First-principles data

Formula & Symmetry & System & Method & Result \\
\hline
orthorhombic ScPb$_2$NbO$_6$ & Amm2 & (100) biaxial strain, ε = -4.5% & PBE & d$_{max}$ from Sc to its first coordination shell 2.219 Å; perpendicular strain ε$_⊥$ along the (100) normal 3.303 % \\
orthorhombic ScAlNb$_2$O$_8$ & C222 & (010) biaxial strain, ε = +2.4% & r2SCAN & d$_{max}$ from Sc to its first coordination shell 2.120 Å; perpendicular strain ε$_⊥$ along the (010) normal -2.915 % \\
orthorhombic ScTaO$_4$ & Cmc2$_1$ & - & PBEsol & d$_{max}$ from Sc to its first coordination shell 2.533 Å \\
monoclinic In$_2$ScAlN$_4$ & Cm & uniaxial [100] strain of -1% & r2SCAN & d$_{max}$ from Sc to its first coordination shell 2.155 Å; strain averaged over the two transverse directions 0.305 % \\
monoclinic ScGa$_4$Al$_3$N$_8$ & Pm & uniaxial [100] strain of -3% & r2SCAN & d$_{max}$ from Sc to its first coordination shell 2.116 Å; strain averaged over the two transverse directions 0.812 % \\
ScTi3C4 & Cmmm & -1.5% biaxial strain in the (010) plane & PBEsol & d$_{max}$ from Sc to its first coordination shell 2.242 Å; perpendicular strain ε$_⊥$ along the (010) normal 0.697 % \\
YScAl4N6 & Cm & +0.75% biaxial strain in the (001) plane & r2SCAN & d$_{max}$ from Sc to its first coordination shell 2.224 Å; perpendicular strain ε$_⊥$ along the (001) normal -1.402 % \\
monoclinic Sc$_5$AlN$_6$ & C2/m & uniaxial [100] strain of +1% & PBE & d$_{max}$ from Sc to its first coordination shell 2.319 Å; strain averaged over the two transverse directions -0.211 % \\
Y6ScInN8 & C2/m & +2% biaxial strain in the (001) plane & PBEsol & d$_{max}$ from Sc to its first coordination shell 2.358 Å; perpendicular strain ε$_⊥$ along the (001) normal -1.114 % \\
GdScO3 & Pnma & -0.5% biaxial strain in the (001) plane & PBE & d$_{max}$ from Sc to its first coordination shell 2.132 Å; perpendicular strain ε$_⊥$ along the (001) normal 0.396 % \\
orthorhombic YScAlN$_3$ & Imm2 & (010) biaxial strain, ε = -3% & PBEsol & d$_{max}$ from Sc to its first coordination shell 2.377 Å; perpendicular strain ε$_⊥$ along the (010) normal 2.239 % \\
monoclinic YSc$_2$AlN$_4$ & C2 & (100) biaxial strain, ε = +0.75% & PBEsol & d$_{max}$ from Sc to its first coordination shell 2.341 Å; perpendicular strain ε$_⊥$ along the (100) normal -0.352 % \\
monoclinic Y$_2$Sc$_2$AlIn$_3$N$_8$ & P2 & uniaxial [001] strain of -1.5% & PBE & d$_{max}$ from Sc to its first coordination shell 2.358 Å; strain averaged over the two transverse directions 0.372 % \\
monoclinic ordered Sc$_{0.5}$Al$_{0.5}$N & Cm & uniaxial [001] strain of -3% & r2SCAN & d$_{max}$ from Sc to its first coordination shell 2.208 Å; strain averaged over the two transverse directions 0.947 % \\
monoclinic LaYSc$_2$O$_6$ & Pm & under 3 GPa & PBE & d$_{max}$ from Sc to its first coordination shell 2.341 Å; relative volume change -2.415 % \\
Sc2Al3B3N8 & Pm & at 4 GPa & r2SCAN & d$_{max}$ from Sc to its first coordination shell 2.271 Å; relative volume change -1.838 % \\
monoclinic LuLa$_4$Sc$_3$Si$_4$ & C2/m & uniaxial [001] strain of -1% & PBEsol & d$_{max}$ from Sc to its first coordination shell 3.052 Å; strain averaged over the two transverse directions 0.190 % \\
monoclinic Sc$_4$InAlN$_6$ & C2/m & uniaxial [001] strain of +1% & PBE & d$_{max}$ from Sc to its first coordination shell 2.341 Å; strain averaged over the two transverse directions -0.208 % \\
monoclinic ScNbNi$_2$ & Pm & uniaxial [100] strain of -1.2% & PBEsol & d$_{max}$ from Sc to its first coordination shell 2.664 Å; strain averaged over the two transverse directions 0.389 % \\
ScAlO3 & C2/m & +4.5% biaxial strain in the (001) plane & PBEsol & d$_{max}$ from Sc to its first coordination shell 2.272 Å; perpendicular strain ε$_⊥$ along the (001) normal -2.389 % \\
orthorhombic KScSn$_2$O$_6$ & Amm2 & under 8 GPa & r2SCAN & d$_{max}$ from Sc to its first coordination shell 2.226 Å; relative volume change -4.933 % \\
monoclinic ScRh$_6$C$_2$S$_2$ & Pm & (100) biaxial strain, ε = +2% & PBEsol & d$_{max}$ from Sc to its first coordination shell 2.552 Å; perpendicular strain ε$_⊥$ along the (100) normal -3.150 % \\
ScAl5N6 & C2/m & +1% uniaxial strain along [010] & PBEsol & d$_{max}$ from Sc to its first coordination shell 2.151 Å; strain averaged over the two transverse directions -0.167 % \\
monoclinic LaScSi$_2$O$_7$ & C2 & (001) biaxial strain, ε = -2% & PBE & d$_{max}$ from Sc to its first coordination shell 2.218 Å; perpendicular strain ε$_⊥$ along the (001) normal 2.197 % \\
Cu2Sc2S3Se & C2 & at 0.5 GPa & PBEsol & d$_{max}$ from Sc to its first coordination shell 2.558 Å; relative volume change -0.669 % \\
ScPb2TaO6 & Pmm2 & +0.5% biaxial strain in the (001) plane & PBEsol & d$_{max}$ from Sc to its first coordination shell 2.156 Å; perpendicular strain ε$_⊥$ along the (001) normal -0.580 % \\
monoclinic Sr$_2$ScTaO$_6$ & C2/c & (001) biaxial strain, ε = +1% & PBEsol & d$_{max}$ from Sc to its first coordination shell 2.109 Å; perpendicular strain ε$_⊥$ along the (001) normal -0.835 % \\
monoclinic YSc$_3$Al$_2$N$_6$ & Cm & uniaxial [001] strain of -0.5% & PBE & d$_{max}$ from Sc to its first coordination shell 2.386 Å; strain averaged over the two transverse directions 0.084 % \\
orthorhombic YSc$_2$N$_3$ & Immm & uniaxial [100] strain of -0.5% & PBEsol & d$_{max}$ from Sc to its first coordination shell 2.316 Å; strain averaged over the two transverse directions 0.097 % \\
orthorhombic ordered Sc$_{0.8}$In$_{0.2}$N & Immm & (010) biaxial strain, ε = +1.6% & PBE & d$_{max}$ from Sc to its first coordination shell 2.327 Å; perpendicular strain ε$_⊥$ along the (010) normal -1.029 % \\
orthorhombic Sc$_2$Se$_3$ & Pnma & (100) biaxial strain, ε = -1% & r2SCAN & d$_{max}$ from Sc to its first coordination shell 2.866 Å; perpendicular strain ε$_⊥$ along the (100) normal 0.765 % \\
monoclinic KScCd$_2$F$_8$ & Cm & uniaxial [010] strain of -1.5% & PBE & d$_{max}$ from Sc to its first coordination shell 2.068 Å \\